First-principles data

cubic Fe2BeSi (Fm-3m), without spin polarization by r²SCAN -> density 6.51 g/cm³, cohesive energy 4.58 eV/atom, states at Fermi level 1.061 per eV per atom
monoclinic ZnBeSi2N4 (Pc) by optB86b-vdW -> volume 9 Å³/atom
rhombohedral Nb5Al2C3 (R-3m) by r²SCAN -> density 6.63 g/cm³, energy above competing phases -1 meV/atom, cohesive energy 6.84 eV/atom, states at Fermi level 0.29 per eV per atom
SiSe2 (Fdd2), (111) surface by band alignment in G0W0 (on r2SCAN's bands) (remark: from the mean of two faces 0.5 eV apart) -> ionisation energy by G0W0 7.11 eV, electron affinity by G0W0 3.28 eV, margin for making hydrogen at pH 7 by G0W0 0.75 eV, margin for making oxygen at pH 7 by G0W0 1.85 eV, limiting margin for splitting neutral water by G0W0 at the most stable face 0.75 eV
orthorhombic C2A (Ima2), ion: H, by: interstitial, directions: 1 by r2SCAN (on a learned potential's structures, which DFT didn't relax again where its forces were small, with any size correction from that potential's own relaxations) (remark: here with no correction for the supercell's size) -> migration barrier for interstitial H along the easiest path 0.397 eV
rhombohedral Cu2MgTe2 (R-3m), without spin polarization by r2SCAN+rVV10 -> volume 22 Å³/atom
La7Ag8RhO16 (R-3m) by B3LYP -> theoretical band gap 3.4 eV
(10-11)-oriented rhombohedral Hf3O surface (R-3c) by r2SCAN+rVV10 -> work function 3.3 eV
(221)-oriented cubic wolfram surface (Pm-3n) by r²SCAN -> surface energy 3.9 J/m2 [experiment: W (Im-3m): mean surface energy = 2.9 J/m² (crystal-vapour)]
triclinic Li4MnW3O12 (P1) by r2SCAN+U -> volume 10 Å³/atom
triclinic Y7WSi8O28 (P1) by r²SCAN -> bulk modulus 146 GPa
triclinic Sr24CrW7O48 (P-1) by r2SCANh -> magnetic moment 0.0 μB/atom